DFT results

germanium (100)-(2×1) surface with one OH group and one hydrogen atom per dimer and the groups lined up on one side of the row, band of the antisymmetric Hf-N stretch of N bonded to two C and Hf (mixed with the N-C stretch of CH2 bonded to C and N; rock of CH3 bonded to N; one mode per cell) at the reacting site after the step O-H* + Hf(NEtMe)4 → O-Hf(NEtMe)3* + HNEtMe, cell area 1.3 nm² by rev-vdW-DF2 (remark: not checked against measurements; the product may have lower forms) -> per-cell infrared absorption intensity for light polarized normal to the surface 0.2 km/mol